{"formula": "gaseous WF2(OH)", "case": "name: difluoro(hydroxo)tungsten", "xc": "CCSD(T)//ωB97X-D3(BJ)", "remark": "not checked against measurements; a ground state's spin is unsure", "vertical IP [eV]": 8.49, "adiabatic ionisation potential (AIP) [eV]": 7.71, "EA_v [eV]": 1.09, "electron affinity (adiabatic) [eV]": 1.18}
{"formula": "multilayer WS2 with 4 layers in AbA/BcB/CaC/BcB registry", "case": "stacking written from the bottom layer up, anion sites capitalized", "xc": "rev-vdW-DF2 with spin-orbit coupling", "remark": "not checked against measurements", "site-averaged electrostatic potential difference φ_2 − φ_1 (layers indexed bottom to top) [mV]": -51.7, "site-averaged electrostatic potential difference φ_3 − φ_2 (layers indexed bottom to top) [mV]": -59.7, "site-averaged electrostatic potential difference φ_4 − φ_3 (layers indexed bottom to top) [mV]": 50.7}
{"formula": "aluminum nitride", "case": "As(Al), charge -2, atom: Al with 5 N at 1.93 to 2.08 Å, 4.6 Å from the defect", "xc": "r²SCAN", "ground-state partial charge on aluminum from Bader analysis [e]": 2.42, "change in Al Bader charge relative to the perfect crystal [e]": 0.02}
{"formula": "bare copper(111)", "case": "reaction SiMe3(OMe) → SiMe3* + OMe* (SiMe3(OMe) = methoxytrimethylsilane), 0.88 nm² surface unit cell, gas-phase pressure of 10 Pa", "xc": "transition-state theory on optB88-vdW//r²SCAN+rVV10", "remark": "r2SCAN+rVV10 missed its lab check on sticking probabilities; with estimated vibrations", "log10(k/s⁻¹) from the adsorbed state at 250 °C": -2.4}
{"formula": "a-InGaZnO (In:Ga:Zn = 2:2:1)", "case": "O atom (bonded to 1 In and 2 Ga at 1.84 to 2.03 Å), non-defective cell, melt-quench realization 1", "xc": "r²SCAN with semicore states", "remark": "such values missed their lab check; a learned potential made the glass", "¹⁷O C_Q [MHz]": 5.02}
{"formula": "gaseous SiMe2I2⁺", "case": "doublet, rearranged, cation of: diiododimethylsilane", "xc": "ωB97X-D3(BJ)", "shortest silicon–carbon distance [Å]": 1.835, "shortest silicon–iodine distance [Å]": 2.465}
{"formula": "the gas-phase reaction HCl + Si(NH2)(OSiH3)3 → NH3 + SiCl(OSiH3)3", "case": "second reactant: a molecular model of an amino group on oxide; surface modeled: silicon oxynitride", "xc": "ωB97X-D3(BJ)", "H-N distance (new bond, first product) [Å]": 1.01, "Mayer bond order (MBO) of the newly formed H–N bond in the first product": 1.00, "new Si–Cl bond length in the second product [Å]": 2.06, "Si–Cl Mayer bond order in the second product (new bond)": 1.12, "net charge on the second product's reaction-site silicon from Hirshfeld population analysis [e]": 0.57}
{"formula": "hydrogen-terminated silicon (100)-(2×1) with one hydrogen atom at each end of every dimer", "case": "band of the wag of CH2 bonded to C and N (mixed with the umbrella of CH3 bonded to C; 3 modes per cell) at the reacting site after the step Si-H* + Hf(NEtMe)4 → Si-Hf(NEtMe)3* + HNEtMe, cell area 1.2 nm²", "xc": "r²SCAN+rVV10", "remark": "the product may have lower forms", "band composition (share of the assigned motion) [%]": 62}
{"formula": "amorphous-phase InGaZnO4", "case": "O atom (bonded to 3 In; 3.65 Å from the defect) at interstitial H (charge +1; as a hydroxyl; nearest metals Zn at 2.3 Å, Zn at 2.3 Å, Zn at 2.5 Å, In at 2.6 Å and Ga at 2.9 Å)", "xc": "HSE06 on r²SCAN geometries", "remark": "such values missed their lab check; a learned potential made the glass", "¹⁷O C_Q [MHz]": 5.33}
{"formula": "ZrO2 in the polar orthorhombic Pca2_1 structure with La replacing 6.25% of the cations and O vacancies on 1.56% (compensating) and 3.12% (uncompensated) of the O sites", "case": "σ = 0, Zr30La2O61 SQS (one configuration), monodomain, direction 1 = longest axis, direction 3 = +P defined from the fluorite structure", "xc": "r²SCAN+rVV10", "remark": "not checked against measurements; the gap is narrow, which makes responses unsure", "piezoelectric constant e33 [C/m²]": -1.86, "piezoelectric constant e31 [C/m²]": -1.42, "piezoelectric constant e32 [C/m²]": -1.88, "piezoelectric constant e15 [C/m²]": -0.21, "piezoelectric constant e24 [C/m²]": 0.60}
{"formula": "Y-doped wurtzite AlN with Y on 8.33% of cation sites", "case": "(0001) film, equibiaxial strain +1%, one SQS realization, cell contents Al44Y4N48", "xc": "GGA-PBEsol", "remark": "not checked against measurements", "unit-cell parameter a [Å]": 3.206, "lattice parameter c [Å]": 4.986}
{"formula": "a-InGaZnO (In:Ga:Zn = 4:2:3)", "case": "12 O atoms (those within 4 Å of the defect) at interstitial H (charge -1; as H on metal; nearest metals Ga at 1.8 Å, In at 1.8 Å, Zn at 2.5 Å, In at 2.8 Å and Ga at 2.8 Å)", "xc": "r²SCAN", "remark": "not checked against measurements; a learned potential made the glass; usually not the lowest form at this charge; without the cell's charged background, about 0.2 eV higher per unit of positive charge", "mean O 1s ΔBE (initial state, same atoms, defective minus defect-free) [eV]": -0.10}